{"formula": "Ca1 Sn4 Te5", "sg": "Immm", "xc": "r2SCAN+rVV10", "hole mass along the b-axis [m0]": 0.062, "effective mass of holes in the a direction [m0]": 0.083, "hole effective mass along the c axis [m0]": 0.20}
{"formula": "Lu3 Mg2 S8 V1", "sg": "R-3m", "xc": "r2SCAN", "m_h (∥ ab) [m0]": 5.5, "hole effective mass along the c axis [m0]": 4.9}
{"formula": "PrFe(CN)6·4H2O", "sg": "Cmcm", "xc": "r2SCAN+rVV10", "hole mass along the b-axis [m0]": 3.8, "effective mass of holes in the a direction [m0]": 6.7}
{"formula": "In2TaCl6", "sg": "I4/mmm", "xc": "r2SCAN+rVV10", "m_h (∥ ab) [m0]": 1.4}
{"formula": "C19H17NO3", "sg": "P-1", "xc": "r2SCAN+rVV10", "hole effective mass m_h* at 8° from [100] [m0]": 4.9, "hole effective mass m_h* at 20° from [001] [m0]": 8.0, "hole mass 21° off the (010) normal [m0]": 21}
{"formula": "Ac2 Hf1 N2 O2", "sg": "I4/mmm", "xc": "r2SCAN", "m_h (∥ ab) [m0]": 0.31, "hole effective mass along the c axis [m0]": 31}
{"formula": "Au1 Na1 Pa1 Te3", "sg": "P21/m", "xc": "r2SCAN+rVV10", "hole effective mass along a direction 4° from [101] [m0]": 12, "hole mass along the b-axis [m0]": 46}
{"formula": "CsKCd2Sb2", "sg": "P-3m1", "xc": "r2SCAN+rVV10", "m_h (∥ ab) [m0]": 0.23, "hole effective mass along the c axis [m0]": 3.9}
{"formula": "Cs3AlGe2O7", "sg": "C2/c", "xc": "r2SCAN", "effective hole mass along a direction tilted 16° from the normal to the b–c plane [m0]": 9.7, "hole mass along the b-axis [m0]": 25}
{"formula": "C13H13NO5", "sg": "Pc", "xc": "r2SCAN+rVV10", "hole effective mass m_h* at 2° from [001] [m0]": 4.2, "hole mass along the b-axis [m0]": 22, "effective hole mass along a direction tilted 2° from the normal to the b–c plane [m0]": 33}
{"formula": "Br4 K1 Mn1 Na1", "sg": "P21/m", "xc": "r2SCAN+U+rVV10", "hole mass along the b-axis [m0]": 0.54}
{"formula": "NaFeCmWO6", "sg": "P21", "xc": "r2SCAN+U", "hole mass along the b-axis [m0]": 24}
{"formula": "Ag1 S4 Y1 Zr1", "sg": "Imma", "xc": "r2SCAN", "effective mass of holes in the a direction [m0]": 0.28, "hole effective mass along the c axis [m0]": 0.80, "hole mass along the b-axis [m0]": 2.3}
{"formula": "F6 K2 Pd1 Rb1", "sg": "P21/c", "xc": "r2SCAN", "hole effective mass at 5° from the normal to the ab plane [m0]": 4.9}
{"formula": "CaC8O4F4·4H2O", "sg": "P21/m", "xc": "r2SCAN+rVV10", "hole effective mass m_h* at 2° from [100] [m0]": 6.2, "hole effective mass at 2° from the normal to the ab plane [m0]": 31}
{"formula": "Ag1 Bi1 F6 Rb2", "sg": "P21/c", "xc": "r2SCAN", "hole effective mass m_h* normal to the (001) plane [m0]": 0.75, "hole mass along the b-axis [m0]": 1.6, "effective mass of holes in the a direction [m0]": 1.6}
{"formula": "C3H3N5O4", "sg": "P21/c", "xc": "r2SCAN+rVV10", "effective hole mass along a direction tilted 7° from the normal to the b–c plane [m0]": 4.0, "hole mass along the b-axis [m0]": 8.1, "hole effective mass m_h* at 7° from [001] [m0]": 20}
{"formula": "InCrWO6", "sg": "P-31c", "xc": "r2SCAN+U", "m_h (∥ ab) [m0]": 7.1, "hole effective mass along the c axis [m0]": 27}
{"formula": "O7 V3 Zn1", "sg": "Pnma", "xc": "r2SCAN+U", "hole mass along the b-axis [m0]": 15, "hole effective mass along the c axis [m0]": 24}
{"formula": "Cr1 Nb1 O6 Zr1", "sg": "P42nm", "xc": "r2SCAN+U", "m_h (∥ ab) [m0]": 5.8, "hole effective mass along the c axis [m0]": 11}
{"formula": "Cs2TaNiS4", "sg": "Fddd", "xc": "r2SCAN+rVV10", "effective mass of holes in the a direction [m0]": 4.0, "hole mass along the b-axis [m0]": 22}
{"formula": "Li2AcPO", "sg": "Cmcm", "xc": "r2SCAN", "effective mass of holes in the a direction [m0]": 0.25, "hole effective mass along the c axis [m0]": 1.1, "hole mass along the b-axis [m0]": 3.2}
{"formula": "In1 Li1 Se4 Sn1", "sg": "I-4", "xc": "r2SCAN+rVV10", "m_h (∥ ab) [m0]": 1.2, "hole effective mass along the c axis [m0]": 1.1}
{"formula": "Ag1 F6 Ir1 Li1", "sg": "C2/c", "xc": "r2SCAN", "hole effective mass along a direction 19° from [10−1] [m0]": 1.5, "hole effective mass along a direction 17° from [101] [m0]": 4.0, "hole mass along the b-axis [m0]": 5.0}
{"formula": "Au2 O3 Rb8", "sg": "C2/m", "xc": "r2SCAN+rVV10", "hole effective mass along the c axis [m0]": 6.7, "hole mass along the b-axis [m0]": 11}
{"formula": "CaLaMo2O6", "sg": "Pm", "xc": "r2SCAN+U", "effective hole mass m_h parallel to [101] [m0]": 2.4, "hole mass along the b-axis [m0]": 20, "hole effective mass along a direction 2° from [10−1] [m0]": 38}
{"formula": "C2H8ClNS", "sg": "P21/c", "xc": "r2SCAN+rVV10", "hole effective mass along the c axis [m0]": 4.3, "hole mass along the b-axis [m0]": 24}
{"formula": "Fr1 Na2 P1", "sg": "Pmmn", "xc": "r2SCAN+rVV10", "effective mass of holes in the a direction [m0]": 0.59, "hole mass along the b-axis [m0]": 2.5, "hole effective mass along the c axis [m0]": 5.4}
{"formula": "Ba1 Pd1 Sc2 Se4", "sg": "Cmcm", "xc": "r2SCAN", "effective mass of holes in the a direction [m0]": 0.55, "hole effective mass along the c axis [m0]": 1.1, "hole mass along the b-axis [m0]": 5.5}
{"formula": "Sr2SnS3F2", "sg": "Pnma", "xc": "r2SCAN", "hole effective mass along the c axis [m0]": 1.1, "effective mass of holes in the a direction [m0]": 1.7, "hole mass along the b-axis [m0]": 26}
{"formula": "Ge1 K2 Te4 Zn1", "sg": "I-42m", "xc": "r2SCAN+rVV10", "m_h (∥ ab) [m0]": 0.58, "hole effective mass along the c axis [m0]": 0.86}
{"formula": "AlC3NH8Cl2", "sg": "P-1", "xc": "r2SCAN+rVV10", "hole effective mass along a direction 16° from [011] [m0]": 2.4, "hole effective mass along a direction 10° from [01−1] [m0]": 4.2, "effective hole mass along a direction tilted 4° from the normal to the b–c plane [m0]": 18}